We ran r2SCAN on HSE06 geometries on the oxygen self-interstitial neighboring phosphorus incorporated on the silicon sublattice (O_i–P_Si) in α-quartz silicon dioxide (charge 0, spin 1/2, about C2 symmetry, nucleus: P with 5 O at 1.57 to 1.65 Å, part of the defect, 1.57 Å from the atom with the most spin) (remark: the isotropic part lacks core polarization) and found that its isotropic hfcc a(³¹P) is -101 MHz and its b(³¹P) (A∥ = a + 2b) is -1.37 MHz.

We ran hybrid DFT (HSE06) on Cr on Si's site in beta-Si3N4 (P63/m) (charge -1, spin 3/2, about Cs symmetry, nucleus: Cr with 4 N at 1.89 to 1.91 Å, part of the defect and with the most spin) (remark: transition-metal guests' couplings missed their lab check; the orbital term is left out, and may be large) and found that its A_iso(⁵³Cr) is 22.6 MHz and its chromium-53 anisotropic hyperfine coupling T (A∥ = a_iso + 2T) is 5.60 MHz.

We ran r2SCAN+rVV10 on the reaction Si-CH3 + H2O → Si-OH + CH4 of one molecule with one Si-CH3 bond in porous low-k organosilicate glass (SiCOH) with two methyl groups per three Si atoms (simulated as Si27C18O45H54) (lowest value found among bonds of this type) (remark: this method missed its lab check on reaction energies; the glass is a bond-switching model) and found that its reaction energy ΔE (from the isolated molecule and bare glass, byproduct released as gas, negative if favorable) is -1.29 eV.

When the reaction TiCl3* → TiCl2* + Cl* on Si-terminated C49-TiSi2(021) (axes a < c < b) is calculated with r2SCAN+rVV10//rev-vdW-DF2 (remark: the same calculation in rev-vdW-DF2 missed its lab check; the surface itself rearranges), the energy barrier for the surface reaction from the adsorbed initial state is 0.53 eV.

When one Mn atom on free-standing graphene with a four-atom hole (one C and its three neighbours) whose 6 rim atoms each carry one H is calculated with rev-vdW-DF2 on r2SCAN+rVV10 geometries (remark: not checked against measurements; assumes that the spin changes freely), the activation energy for penetration of the sheet from the site where it lands is 0.48 eV.

When cobalt incorporated on the aluminum sublattice (Co_Al) in wurtzite aluminium nitride (P63mc, No. 186) (defect conc. 1E20/cm3, q = -1, 3 unpaired e⁻, excl. free-carrier scattering) is calculated with HSE06 (partly with r2SCAN force constants) + T-matrix and Boltzmann transport (remark: the same calculation in r2SCAN missed its lab check on dopants that give free carriers; the defect's scattering is probably a little low; leaves out scattering by the defect's spin or reorientation), the κ_lat perpendicular to c at 300 K is 172 W/(m·K) and the lattice thermal conductivity along the c axis at 300 K is 167 W/(m·K).

We ran ωB97M-V//ωB97X-D3(BJ) on the gas-phase DI channel e⁻ + BrCN → 2e⁻ + CBr⁺ + N (parent molecule: cyanogen bromide) and found that its thermochemical onset at 0 K is 16.78 eV.

When the reaction MoOBr4* → MoOBr3* + Br* on Si-terminated tetragonal MoSi2(112) is calculated with harmonic transition-state theory on rev-vdW-DF2 (remark: this method missed its lab check on barriers; the surface itself rearranges; further bonds break past the saddle), the log10(kf/s⁻¹) at 200 °C is 11.6, the log10(kf/s⁻¹) at 300 °C is 11.8 and the log10(kf/s⁻¹) at 400 °C is 12.0.